r2SCAN run on added Co atom in a-Al3O3N, charge +1, mean over cells' lowest sites (remark: this method missed its lab check; a learned potential made the glass) finished: distance from Co to its nearest atom = 2.00 Å
r2SCAN run on added Co atom in a-Nb2O5, charge +3, mean over cells' lowest sites (remark: this method missed its lab check; a learned potential made the glass) finished: distance from Co to its nearest atom = 1.79 Å